According to r2SCAN, cubic trilithium antimonide has a minimum Li–Li interatomic distance of 2.83 Å and a closest Li–Sb contact distance of 2.83 Å. According to r2SCAN+rVV10, orthorhombic AuSnSb₂ (Cmmm, no. 65) has a formation enthalpy of 0.0 eV/atom. At the r2SCAN+rVV10 shifted to the HSE06 gap level, orthorhombic Sr₃SnBr₈ (C222, no. 21) shows a refractive index extrapolated to infinite wavelength of 1.82, a high-frequency dielectric constant of 3.30, a refractive index at 589 nm of 1.87, a long-wavelength Δn of 0.031, a birefringence at a wavelength of 589 nm of 0.035 and an Abbe number (νd) of 20. At the r2SCAN+rVV10 level, triclinic TlUH₂F₈ (P-1, no. 2) shows a net magnetic moment μ of 0.1 μB per atom.